Calculated properties

Q: What does DFT (PBE) give for YInN2 in P21/m?
A: The computed band gap is 0.68 eV.

Task: estimate the HSE06@PBE result for BiSb3Se4Te2 in #6 (biaxial ε∥ = +0.8%, (001) plane).
Answer: computed band gap 0.57 eV